Simulation summary

Q: What does HSE06 give for a B-site vacancy in c-BN (charge -2, spin 1/2, about C3v symmetry, nucleus: B with 4 N at 1.52 to 1.59 Å, 1.52 Å from the atom with the most spin, mean of 3 alike)?
A: The quadrupole coupling eQVzz/h of ¹¹B is 0.53 MHz, the field-gradient asymmetry η is 0.53, the net spin on the atom (in its Voronoi cell) is -0.007 electrons, the net s spin on the atom (in its PAW sphere) is -0.004 electrons and the net p spin on the atom (in its PAW sphere) is -0.013 electrons.